Calculated properties

According to r2SCAN, trigonal intermetallic La₂Y₇ (P-31m, No. 162) has an elastic stiffness constant C11 of 68.8 GPa, an elastic stiffness constant C12 of 16.0 GPa, an elastic stiffness constant C13 of 16.0 GPa, an elastic stiffness constant C33 of 71.3 GPa, an elastic stiffness constant C44 of 20.0 GPa and an elastic stiffness constant C15 of 11.8 GPa.

At the r2SCAN level, trigonal intermetallic MgIn₆Sn₂ (P-3m1, No. 164) (remark: elastically unstable) shows an elastic stiffness constant C11 of 53.4 GPa, an elastic stiffness constant C12 of 53.5 GPa, an elastic stiffness constant C13 of 28.7 GPa, an elastic stiffness constant C33 of 31.8 GPa, an elastic stiffness constant C44 of 5.1 GPa and an elastic stiffness constant C14 of -5.3 GPa.

At the r2SCAN level, tetragonal Ag₄SbSe₅ (I4/m, No. 87) shows an elastic stiffness constant C16 of 6.6 GPa.

According to r2SCAN, Na2Mg2FeH8 (Pbam) has an elastic stiffness constant C44 of 47.0 GPa, an elastic stiffness constant C55 of 27.8 GPa and an elastic stiffness constant C66 of 27.9 GPa.

At the r²SCAN+rVV10 level, Y2TeSe (R3m) shows an elastic stiffness constant C11 of 121 GPa, an elastic stiffness constant C12 of 41.5 GPa, an elastic stiffness constant C13 of 58.8 GPa, an elastic stiffness constant C33 of 130 GPa, an elastic stiffness constant C44 of 61.2 GPa and an elastic stiffness constant C14 of -12.2 GPa.

At the r²SCAN+rVV10 level, Ag2CrTe4 (Imma) shows an elastic stiffness constant C44 of 8.4 GPa, an elastic stiffness constant C55 of 11.0 GPa and an elastic stiffness constant C66 of 8.1 GPa.

At the r²SCAN+rVV10 level, triclinic C₆H₇Cl₂N (P-1, No. 2) shows an elastic stiffness constant C44 of 16.2 GPa, an elastic stiffness constant C55 of 5.6 GPa, an elastic stiffness constant C66 of 7.2 GPa, an elastic stiffness constant C14 of -3.4 GPa, an elastic stiffness constant C15 of -1.1 GPa and an elastic stiffness constant C16 of 0.4 GPa.

At the r2SCAN level, Ag3Cu3P2S8 (P1) shows an elastic stiffness constant C11 of 127 GPa, an elastic stiffness constant C12 of 49.5 GPa, an elastic stiffness constant C13 of 53.1 GPa, an elastic stiffness constant C22 of 98.1 GPa, an elastic stiffness constant C23 of 57.8 GPa and an elastic stiffness constant C33 of 99.8 GPa.